{"formula": "perovskite BaZrS3", "xc": "r2SCAN + SOC", "remark": "The undoped crystal's own electrons and holes change the coefficient by 10 μV/K or more up to 10¹⁸ per cm³ at 900 K, and the second set's often at heavier doping and lower temperature too. Those values hang on the gap, and on giving electrons and holes the same relaxation time. r2SCAN usually makes a gap too narrow. HSE06 gives these bands a gap of 1.75 eV", "ni(900 K) [per cm³]": 8e+16}
{"formula": "Sr3Al2As4", "sg": "#15", "xc": "r²SCAN", "average static dielectric constant": 15.1, "average polar phonon energy [meV]": 24, "average phonon energy [meV]": 21}
{"formula": "IrTa(PO4)3", "sg": "P1", "xc": "HSE06", "electronic part of the relative permittivity (εel)": 3.39, "RI": 1.84, "birefringence": 0.047, "R (below Eg)": 0.087, "electronic dipole polarizability [Å³ per formula unit]": 24.1}
{"formula": "FeRh2Se4", "sg": "#12", "case": "at T = 600 K", "xc": "r²SCAN", "lattice thermal conductivity along the a axis [W m-1 K-1]": 0.91, "κL,b [W m-1 K-1]": 2.0, "κph ∥ c [W m-1 K-1]": 1.7}